Calculated properties

the Boltzmann equation for a metal (r2SCAN, scaled by Ziman's formula, with PBEsol's spin-orbit correction) run on NiPd2Te2 (Ibam) finished: phonon-limited resistivity at 77 K by Ziman's formula in r2SCAN, with any correction for spin-orbit coupling = 8.76 μΩ cm